Simulation summary

* In4As3P (space group P-43m): HSE06 computed smallest direct band-gap energy E_g,dir 0.60 eV, computed band gap in the presence of spin-orbit coupling 0.49 eV
* V₁₆Mo₁₆O₈₇Te (space group Cm): r2SCAN+rVV10 (remark: the magnetic order is undecided) magnetic moment 0.0 μ_B/atom
* CaY2Al6 (space group I41/amd): r2SCAN shear modulus 59 GPa, Young's modulus 141 GPa
* (100) BaIrSi₃ surface (space group I4mm): r2SCAN workfunction 3.4 eV
* MgZnO₂ (space group R-3m): r2SCAN ε_elec from r2SCAN 3.69
* (011) La₇Ti₈Sb₈AsO₄₈ surface (space group P1): r2SCAN E_surf 0.9 J m-2
* Rh2Sn2I (space group I4/mmm): r2SCAN magnetic moment 0.0 μ_B/atom
* ordered inverse spinel Mg₂VO₄ (space group P4₁22): r2SCAN maximum local moment m_max 0.78 μ_B, μ_0M 0.16 T, energetic preference for ferromagnetism over the lowest-lying alternative ordering 1 meV per magnetic atom